{"formula": "amorphous In-Ga-Zn oxide (In:Ga:Zn = 1:4:1)", "case": "Ga atom (bonded to 5 O; 2.38 Å from the defect) (the higher in coupling of 2 such) at interstitial H (charge +1; as a hydroxyl; nearest metals Ga at 2.4 Å, Ga at 2.4 Å, Zn at 2.4 Å, Ga at 2.8 Å and Zn at 3.1 Å)", "xc": "HSE06 on r²SCAN geometries", "remark": "such values missed their lab check; a learned potential made the glass", "⁷¹Ga quadrupole coupling constant (C_Q) [MHz]": 16.6}
{"formula": "a-GaZnO (Ga:Zn = 2:1)", "case": "Ga atom (neighbours O at 1.87, 1.92, 1.96 and 2.08 Å; H at 1.61 Å; nearest metal Zn at 2.86 Å; 1.61 Å from the defect) at an O vacancy with one H 2.5 Å away (charge -1; as H on metal; the missing O was bonded to 2 Ga and 2 Zn; the metals nearest to the vacant site are Zn at 1.6 Å, Ga at 2.1 Å, Ga at 2.2 Å, Zn at 2.4 Å and Ga at 3.6 Å)", "xc": "HSE06 on r²SCAN geometries", "remark": "such values missed their lab check; a learned potential made the glass; metals trap two of the electrons", "⁷¹Ga quadrupole coupling constant (C_Q) [MHz]": -21.9, "EFG tensor asymmetry": 0.76}
{"formula": "a-InGaO (In:Ga = 1:5)", "case": "Ga atom (bonded to 4 O; to 5 O without the defect; 2.77 Å from the defect) at interstitial H (charge +1; as a hydroxyl; nearest metals Ga at 2.3 Å, Ga at 2.6 Å, Ga at 2.8 Å, Ga at 2.8 Å and Ga at 2.8 Å)", "xc": "DFT-r2SCAN", "remark": "such values missed their lab check; a learned potential made the glass", "⁷¹Ga quadrupole coupling constant (C_Q) [MHz]": 11.9, "EFG tensor asymmetry": 0.88}
{"formula": "amorphous indium gallium zinc oxide with an atomic ratio of In:Ga:Zn = 2:3:1", "case": "Ga atom (bonded to 4 O; 2.80 Å from the defect) at interstitial H (charge -1; as H on metal; nearest metals Ga at 1.7 Å, In at 2.2 Å, Ga at 2.8 Å, Zn at 2.9 Å and In at 3.0 Å)", "xc": "DFT-r2SCAN", "remark": "such values missed their lab check; a learned potential made the glass; usually not the lowest form at this charge; includes a lasting rearrangement of the glass", "⁷¹Ga quadrupole coupling constant (C_Q) [MHz]": 12.9, "EFG tensor asymmetry": 0.89}
{"formula": "a-GaZnO (Ga:Zn = 1:1)", "case": "Ga atom (bonded to 4 O at 1.83 to 1.92 Å), defect-free, quenched sample 4", "xc": "LAK on r²SCAN geometries", "remark": "such values missed their lab check; a learned potential made the glass", "⁷¹Ga quadrupole coupling constant (C_Q) [MHz]": 13.3}
{"formula": "a-GaZnO (Ga:Zn = 5:1)", "case": "Ga atom (bonded to 5 O; 3.47 Å from the defect) at an O vacancy holding two H (charge +2; as one H on metal and a hydroxyl; the missing O was bonded to 3 Ga; nearest metals Ga at 1.8 Å, Ga at 2.0 Å, Ga at 2.2 Å, Ga at 3.1 Å and Zn at 3.6 Å)", "xc": "DFT-r2SCAN", "remark": "such values missed their lab check; a learned potential made the glass; the sign means little, as η is near 1", "⁷¹Ga quadrupole coupling constant (C_Q) [MHz]": 9.2, "EFG tensor asymmetry": 0.98}
{"formula": "amorphous Ga2O3", "case": "Ga atom (bonded to 5 O; 3.93 Å from the defect) at interstitial H (charge -1; as a hydroxyl; nearest metals Ga at 2.5 Å, Ga at 2.5 Å, Ga at 2.7 Å, Ga at 3.2 Å and Ga at 3.2 Å)", "xc": "HSE06 on r²SCAN geometries", "remark": "such values missed their lab check; a learned potential made the glass; metals trap two of the electrons", "⁷¹Ga quadrupole coupling constant (C_Q) [MHz]": 10.2}
{"formula": "a-InGaO (In:Ga = 1:2)", "case": "Ga atom (bonded to 5 O at 1.84 to 2.05 Å), defect-free, quenched sample 5", "xc": "LAK on r²SCAN geometries", "remark": "such values missed their lab check; a learned potential made the glass", "⁷¹Ga quadrupole coupling constant (C_Q) [MHz]": -15.1}